Computed values

Within r²SCAN+U, SrMn(PO4)2 [C2/m] (remark: without LO-TO splitting) is found to have a highest Γ-point phonon frequency of 1184 cm⁻¹.